Computed values

RPBE gives B at the coincidence interface of Cu(111) with bcc Ta(110) (one solute atom per 0.78 nm², matched at 14:10 surface cells, rotated by 10.2°, Ta strained by 3.1% and -2.7%) (remark: not checked against measurements; an idealized interface, with no sites tried inside the Ta) a lowest segregation energy, referenced to an interstitial site in bulk Cu (negative values favour segregation) of -1.84 eV.
unimolecular rate theory on CCSD(T)//PBE0-D3(BJ) gives gaseous Al(CH3CH(CH2)CH3)2(acac) (10 Pa in 100 Pa of N2, acac: acetylacetonate) (remark: the same calculation in ωB97M-V missed its lab check on main-group rates) a log10 of the total unimolecular decomposition rate constant in s⁻¹ at 100 °C, one-step channels of -15.7, a log10 of the total unimolecular decomposition rate constant in s⁻¹ at 200 °C, one-step channels of -9.5, a log10 of the total unimolecular decomposition rate constant in s⁻¹ at 300 °C, one-step channels of -5.5, a log10 of the total unimolecular decomposition rate constant in s⁻¹ at 400 °C, one-step channels of -2.4 and a temperature at which the overall one-step unimolecular dissociation rate reaches 0.01 s⁻¹ of 410 °C.
LAK + Landauer transport gives the asymmetric 61.9° grain boundary (1 -5 5)/(-7 -1 1) (Σ17) in fcc Au (remark: the same calculation in r2SCAN missed its lab check) an ASR (area-specific resistance) of 0.184 fΩ m², a R̄ (incident from (1 5̄ 5) grain) of 15.0 %, a R̄ (incident from (7̄ 1̄ 1) grain) of 13.0 % and a Landauer G/A of 0.7611 ×10¹⁵ S/m².
PBEsol on rescaled r²SCAN geometries gives a self-supporting film (orientation (100), thickness 1.29 nm) of nickel monoaluminide (NiAl) (space group Pm3̄m, No. 221) (9 atomic layers, both faces Al-terminated, with 6.1 N atoms/nm² adsorbed in an ordered layer on the top face) (remark: not checked against measurements) a [E(slab + n N) − E(slab) − (n/2) E(N₂)]/n without ZPE of -1.24 eV.